DFT results

DFT-r2SCAN run on Y2NiPt3Ge4 (P-4m2), (112) surface, ending in PtGe over Y2NiPtGe2 finished: Δz of surface Pt (positive away from the slab center) = -0.30 Å, Δz of surface Ge (positive away from the slab center) = -0.10 Å
DFT-r2SCAN run on mu-Nb6Co7 (R-3m), neutral Nb vacancy, site 6c at 0 0 0.45, Nb-rich finished: formation energy of the unrelaxed defect = 3.03 eV, change in net magnetic moment = 0.0 μ_B